Simulation summary

crystal  space group  system  method  remark  result
chalcopyrite cadmium silicon diphosphide  -  P_Cd center  HSE06  -  (0/−1) thermodynamic transition level above the valence band edge 1.37 eV; (0/−1) thermodynamic transition level below the conduction band edge 0.64 eV
anhydrite II (anhydrous calcium sulfate)  -  H_i center  r2SCAN with HSE06 band edges  -  (+1/−1) thermodynamic transition level above the valence band edge 4.29 eV; (+1/−1) thermodynamic transition level below the conduction band edge 3.80 eV
AgAl3As2Te2  No. 115  V_Ag center  HSE06  -  (0/−1) thermodynamic transition level above the valence band edge 0.09 eV; (0/−1) thermodynamic transition level below the conduction band edge 1.44 eV
monoclinic hafnium(IV) oxide  -  Mg_Hf-Ti_Hf complex  r²SCAN  -  (0/−2) thermodynamic transition level above the valence band edge 0.54 eV; (−2/−3) thermodynamic transition level above the valence band edge 3.92 eV
low-temperature germanium disulphide  No. 43  S_Ge center, site 16b, x/a = 0.12, y/b = 0.11, z/c = 0.27  HSE06  -  (+2/0) thermodynamic transition level above the valence band edge 1.34 eV; (+2/0) thermodynamic transition level below the conduction band edge 2.19 eV; (0/−1) thermodynamic transition level above the valence band edge 2.43 eV; (0/−1) thermodynamic transition level below the conduction band edge 1.09 eV; (−1/−2) thermodynamic transition level above the valence band edge 2.53 eV; (−1/−2) thermodynamic transition level below the conduction band edge 0.99 eV
BaSr2F6  No. 139  S_F center, 4d site at (0, 0.5, 0.25)  r2SCAN with HSE06 band edges  further charges may be stable  (+3/+2) thermodynamic transition level above the valence band edge 2.07 eV; (+3/+2) thermodynamic transition level below the conduction band edge 6.59 eV; (+2/+1) thermodynamic transition level above the valence band edge 2.37 eV; (+2/+1) thermodynamic transition level below the conduction band edge 6.30 eV; (+1/0) thermodynamic transition level above the valence band edge 3.59 eV; (+1/0) thermodynamic transition level below the conduction band edge 5.07 eV
platinous sulfide (PtS)  No. 84  H_i center  HSE06  -  (+1/0) thermodynamic transition level above the valence band edge 1.21 eV; (+1/0) thermodynamic transition level below the conduction band edge 0.04 eV
calcium metavanadate (CaV2O6)  No. 12  F_O center, Wyck. 4i, x/a = 0.09, y/b = 0, z/c = 0.73  r2SCAN with HSE06 band edges  further charges may be stable  (+1/0) thermodynamic transition level above the valence band edge 2.63 eV; (+1/0) thermodynamic transition level below the conduction band edge 1.88 eV